crystal, system, method, remark, segregation energy from the same defect in bulk NiSi2 (negative if bound) [eV]
diffusion of the Si vacancy along the coincidence interface of Si-terminated NiSi2(111) with Ti-terminated TiN(111), "7:12 lattice match, 10.9° rotation, strains of -2.8% and -2.8% in TiN", RPBE, the same calculation in r2SCAN missed its lab check; an idealized interface, -0.05